Ta9VO25 (I-4), (100) surface, ending in O over Ta (out of TaO), O (out of TaO2), half a plane of O, TaO (out of TaO2), O (out of TaO) and O, from the bulk band edges by r²SCAN → valence band maximum below the vacuum level 6.1 eV
Ca$_{2}$BiFeO$_{6}$ (#12), (111) surface, outermost layer O, subsurface O and O, from the bulk band edges by r2SCAN+U → valence band maximum below the vacuum level 5.9 eV
8H-zinc(II) sulfide (#186), S on the Zn site, Wyck. 2b, frac. coords. 1/3 2/3 0.75 by r2SCAN with HSE06 band edges → no. of unpaired electrons for defect charge +2 0.00, no. of unpaired electrons for defect charge +1 1, no. of unpaired electrons for defect charge 0 0.00, no. of unpaired electrons for defect charge -1 1, no. of unpaired electrons for defect charge -2 0.00
La$_{3}$CoGaS$_{7}$ (#173), (10$\bar{1}$0) surface, outermost layer half a plane of Co, subsurface S, S, LaS, LaS, GaS, La, S, S, S, S, La, GaS, LaS, LaS, S, S and 2 Co, from the bulk band edges by r²SCAN → valence band maximum below the vacuum level 5.4 eV